First-principles data

compound; case; functional; remark; quadrupole coupling C_Q of ¹¹⁵In [MHz]
InGaZnO4 in the amorphous state; In atom (bonded to 5 O at 2.00 to 2.25 Å), quenched sample no. 7, free of defects; HSE06 on r2SCAN geometries; "such values missed their lab check, which had only other elements; a learned potential made the glass; the sign means little, as η is near 1"; -154